RPA run on Cu(111) under a methylated silica monolayer that faces it with 4 metal-bound oxygens per Si8O12 cell, a model of a low-k dielectric (remark: not checked against measurements; an idealized interface; sensitive to the k-points) finished: energy gained as the hydroxylated monolayer bonds to the metal and releases H2 (positive if favorable) = 0.184 J/m²
RPBE+D4 run on Ru(0001) under a methylated silica monolayer that faces it with 2 metal-bound oxygens and 2 hydroxyl groups per Si8O12 cell, low-k insulator, modelled (remark: not checked against measurements; an idealized interface; its dispersion energy is unsure) finished: energy gained as the hydroxylated monolayer bonds to the metal and releases H2 (positive if favorable) = 0.606 J/m²